Compound, Symmetry, System, Theory, Remark, Specific surface energy [J/m²], measured
(010)-oriented monoclinic Ni3Te2 surface, P21/m, 3.8 Å film, DFT (r2SCAN), doubtful: it includes the strain energy of another functional's geometry, 0.77, -
(10-10)-oriented hexagonal HfNi2Sb surface, P63/mmc, 7.3 Å film, RPBE, doubtful: it includes the strain energy of another functional's geometry, 1.94, -
FePtNi2, P-6m2, "(11-20) surface, 5.3 Å film", DFT (PBE), -, 1.96, -
(110)-oriented monoclinic Ni3Sn4 surface, C2/m, 7.8 Å film, DFT (PBEsol), doubtful: it includes the strain energy of another functional's geometry, 1.28, -
(11-20)-oriented rhombohedral SnGeSTe surface, R3m, 4.1 Å film, DFT (LDA), doubtful: it includes the strain energy of another functional's geometry, 0.32, -
(10-10)-oriented trigonal Be2GaTi3 surface, P-3m1, 14.6 Å film, DFT (r2SCAN), doubtful: it includes the strain energy of another functional's geometry, 2.16, -
W3Ge2Si4, Fmm2, "(100) surface, 6.9 Å film", optB86b-vdW, doubtful: it includes the strain energy of another functional's geometry, 2.35, -
CdO, Fm-3m, "(001) surface, 9.4 Å film", optB86b-vdW, doubtful: it includes the strain energy of another functional's geometry, 0.82, "CdO (Fm-3m): mean surface energy 0.5 J/m² (rough surface enthalpy from heat of dissolution of powder, heat of solution calorimetry)"
WC-type NbN, P-6m2, "(11-20) surface, 5.9 Å film", PET-MAD-S 1.6 (machine-learned potential), -, 3.24, -
(111)-oriented delta-TiH2 surface, -, 7.7 Å film, MACE-MPA-0 (machine-learned potential), -, 1.43, -
(010)-oriented orthorhombic ordered WGe0.5Si1.5 surface, Amm2, 9.1 Å film, PET-MAD-S 1.6 (machine-learned potential), -, 2.00, -
(11-20)-oriented hexagonal close-packed Re surface, -, 6.9 Å film, r2SCAN+SOC, doubtful: it includes the strain energy of another functional's geometry, 3.43, -
(100)-oriented monoclinic Co2AgCu4 surface, C2/m, 10.5 Å film, DFT (r2SCAN), doubtful: it includes the strain energy of another functional's geometry, 1.96, -
(001)-oriented pyrite-type AuSb2 surface, -, 6.7 Å film, DFT (PBEsol), -, 0.55, -
(110)-oriented zinc-blende CdTe surface, F-43m, 4.7 Å film, vdW-DF-C09, -, 0.38, -
(11-20)-oriented rhombohedral Cd3Zn2S3Se2 surface, R3m, 4.0 Å film, AM05, doubtful: it includes the strain energy of another functional's geometry, 0.29, -
(100)-oriented tetragonal BaCuNiAs2 surface, I-4m2, 4.2 Å film, DFT (LDA), doubtful: it includes the strain energy of another functional's geometry, 0.84, -
(010)-oriented orthorhombic FeCoB2 surface, Amm2, 4.3 Å film, DFT (PBE), -, 3.17, -
(100)-oriented tetragonal CaNi2Ge2 surface, I4/mmm, 8.1 Å film, DFT (PBE), doubtful: it includes the strain energy of another functional's geometry, 1.28, -
(010)-oriented orthorhombic MgAgN surface, Pnma, 5.4 Å film, PET-MAD-S 1.6 (machine-learned potential), -, 1.17, -
Al2B3As5, R3m, "(11-20) surface, 7.2 Å film", DFT (PBEsol), -, 0.74, -
(001)-oriented orthorhombic TiO2 surface, Pnma, 13.6 Å film, DFT (PBE), -, 0.73, "TiO2 (rutile, P42/mnm): mean surface energy 2.2 J/m² (calorimetry)"
(110)-oriented tetragonal ordered TiGa0.5Al0.5 surface, P4/mmm, 8.0 Å film, DFT (PBEsol), doubtful: it includes the strain energy of another functional's geometry, 1.76, -
fcc La, Fm-3m, "(001) surface, 20.6 Å film", DFT (LDA), doubtful: it includes the strain energy of another functional's geometry, 0.86, -
(11-20)-oriented trigonal BeZnO2 surface, P3m1, 7.4 Å film, DFT (LDA), doubtful: it includes the strain energy of another functional's geometry, 0.96, -
(100)-oriented orthorhombic TiGeSi surface, Fdd2, 7.3 Å film, PET-OMat-S (machine-learned potential), -, 1.69, -
(11-20)-oriented trigonal ordered Mg0.5Zn0.5Te surface, P3m1, 6.6 Å film, WC, doubtful: it includes the strain energy of another functional's geometry, 0.36, -
ZrTiN, Pmn21, "(100) surface, 7.8 Å film", DFT (PBEsol), doubtful: it includes the strain energy of another functional's geometry, 2.55, -
(0001)-oriented rhombohedral Y2O3 surface, R-3c, 5.1 Å film, MACE-MPA-0 (machine-learned potential), -, 1.33, "Y2O3 (cubic, Ia-3): mean surface energy 1.66 J/m² (surface enthalpy)"
(110)-oriented face-centered cubic Pt surface, -, 7.0 Å film, DFT (r2SCAN), doubtful: it includes the strain energy of another functional's geometry, 2.02, Pt (Fm-3m): mean surface energy 2.28 J/m² (polycrystal)
(001)-oriented rock-salt ZrN surface, -, 4.6 Å film, DFT (r2SCAN), -, 1.58, -
Fe5Ni, Cmmm, "(100) surface, 4.0 Å film", DFT (PBE), -, 2.20, -